Simulation summary

- AgCuZn2 (space group I-4m2), (100) surface, 5.6 Å film: PET-MAD-S 1.6 (machine-learned potential) surface energy γ 1.24 J m-2
- tetragonal MnNi4Si6 (space group I-42m): DFT-PBEsol total magnetic moment per atom 0.32 Bohr magnetons per atom
- hexagonal ScGe3 (space group P63/mmc): WC (remark: doubtful: it includes the strain energy of another functional's geometry) heat of formation -0.35 eV per atom
- monoclinic Au2Ag12In5 (010) surface (space group C2/m), 7.7 Å thick film: DFT-PBEsol work function 4.47 eV
- Ta3Ir5 (space group Cmmm), Ag substituting for Ir (site 1 of 3), 1 in 20: DFT-HSE06 substitution energy E_sub 2.26 eV
- tetragonal Mg2ScCu (space group I4/mmm): WC calculated energy gap 0.00 eV
- trigonal ZrSn2S3Se3 (space group P3m1), P on the S site (site 3 of 3), 1-in-12 replacement: DFT (LDA) (remark: doubtful: it includes the strain energy of another functional's geometry) substitution energy E_sub 1.99 eV
- Ta4GeSi (space group P4/mcc), (101) surface, 7.9 Å film: r²SCAN+SOC density of states within about 0.2 eV of the Fermi energy 0.688 states/eV per atom
- SrCaSn2O6 (space group Pmn21), Ge substituting for Sn, 1 in 8: DD-r²SCANH calculated largest spacing between adjacent energy levels near the Fermi level 4.909 eV, calculated ε(lowest unoccupied) − ε(highest occupied) 4.909 eV
- trigonal PtCuAl (space group P-3m1): EAM (force field) second-order elastic constant C11 168.4 GPa, second-order elastic constant C12 105.0 GPa, second-order elastic constant C13 79.43 GPa, second-order elastic constant C33 196.3 GPa, second-order elastic constant C44 6.87 GPa
- rhombohedral MgS2 (11-20) surface (space group R-3m), 5.9 Å thick film: r²SCAN+D4 calculated minimum direct energy gap 1.737 eV
- RuNiGaAl (space group Pmmm), Sn substituting for Al, 1 in 8: HISS density of states within about 0.4 eV of the Fermi energy 0.187 states/eV per atom